Simulation summary

We ran r²SCAN on HSE06 geometries on Mg on Hf's site next to Ta on Hf's site in HfZrO4 (Pc) (polar orthorhombic phase, Hf and Zr in alternate (001) planes, charge 0, spin 1/2, about C1 symmetry, nucleus: Zr with 7 O at 2.02 to 2.28 Å, 2.28 Å from the atom with the most spin) (remark: the isotropic part lacks core polarization; in a test radical the isotropic part was over 25% off the all-electron value) and found that its ⁹¹Zr dipolar hyperfine term T (A∥ = a_iso + 2T) is -0.20 MHz. We ran DD-PBE0 on HSE06 geometries on the (Si_Zr–Ge_Zr) defect complex in baddeleyite (zirconia) (charge +1, spin 1/2, about C1 symmetry, nucleus: Zr with 7 O at 2.04 to 2.27 Å, 2.25 Å from the atom with the most spin) (remark: the isotropic part lacks core polarization) and found that its ⁹¹Zr dipolar hyperfine term T (A∥ = a_iso + 2T) is 0.27 MHz.